DFT results

Task: estimate the HSE06-D3(BJ) on r2SCAN+rVV10 geometries result for a single CO$_2$ molecule on freestanding monolayer h-BN with a pore formed by removing one N atom and its three neighbors and replacing the 6 edge atoms with O (in its physisorption well).
Answer: calculated band gap at Γ for a periodic sheet of 68 atoms 5.83 eV

Task: estimate the DFT-HSE06 result for an O vacancy holding one H (charge 0; as H on metal; the missing O was bonded to 1 Ga and 2 Zn; nearest metals Zn at 1.9 Å, Ga at 1.9 Å, Zn at 2.2 Å, Ga at 2.8 Å and Zn at 2.9 Å) in InGaZnO$_4$ in the amorphous state (remark: not checked against measurements; a learned potential made the glass; the structure isn't a minimum in HSE06).
Answer: energy above the average of the two neighbouring charge states (positive values indicate a form that is never stable) 1.48 eV

Task: estimate the ωB97X-D3(BJ) result for the reactant complex of the gas-phase reaction Hf(CH3)2Cp2 + SiF(OH)(OSiH3)2 → Hf(OSiF(OSiH3)2)(CH3)Cp2 + CH4 (singlet; second reactant: a molecular model of a silanol beside a fluoride; surface modeled: silica).
Answer: separation of the hydrogen and carbon atoms between which the reaction forms a bond 2.11 angstrom and H–C Mayer BO (bond made in the reaction) 0.11

Task: estimate the DFT-HSE06 result for a vacancy of Ga next to a vacancy of N in wurtzite GaN [P63mc] (net spin 2 μB at charge +2 and 1 μB at charge +1) (remark: such values missed their lab check).
Answer: E$_{rel}$ (q = +2, from the q = +1 geometry) 0.50 eV, Huang–Rhys factor S for relaxation in charge state +2 from the geometry of charge state +1 12, ħω_eff, charge state q = +2, along the +2/+1 configuration coordinate 33 meV, E$_{rel}$ (q = +1, from the q = +2 geometry) 0.56 eV, Huang–Rhys factor S for relaxation in charge state +1 from the geometry of charge state +2 13 and ħω_eff, charge state q = +1, along the +2/+1 configuration coordinate 36 meV

Task: estimate the transition-state theory on rev-vdW-DF2//r2SCAN+rVV10 result for the reaction OctPO3H2 → C8H18O3P* + H* (by O-H scission; OctPO3H2 = octylphosphonic acid) on clean Ru(0001) (1.57 nm² cell, gas at 10 Pa) (remark: this method missed its lab check on sticking probabilities; crowded by its periodic images).
Answer: activation energy for reaction out of the adsorbed state from the Arrhenius equation at 250 °C 0.18 eV, log10 of the rate constant from the adsorbed state in s⁻¹ at 250 °C 11.2, lg(k$_{rev}$/s⁻¹), T = 250 °C 2.7 and log10 of the reactive sticking coefficient at 250 °C 0.0

Task: estimate the ωB97M-V//ωB97X-D3(BJ) result for dissociative electron attachment to gas-phase YCl$_2$Br yielding Br⁻ and YCl$_2$ (remark: not checked against measurements).
Answer: thermochemical reaction threshold ΔE(0 K) 1.38 eV

Q: What does PBE0-D3(BJ)//ωB97X-D3(BJ) give for the gas-phase dissociative ionization e⁻ + ZnMe(SiH3) → Zn(SiH3) + CH3⁺ + 2 e⁻ (remark: not checked against measurements)?
A: The thermochemical reaction threshold ΔE(0 K) is 12.90 eV.

Q: What does r2SCAN+rVV10 on rescaled PBEsol geometries give for the (01-14) surface of Co [P63/mmc] (unreconstructed, vicinal to (0001)) (remark: not checked against measurements)?
A: The specific surface energy is 2.92 J m⁻².
As measured, Co (Fm-3m) has a mean surface energy of 2.282 J/m² (high temperature, near melting point).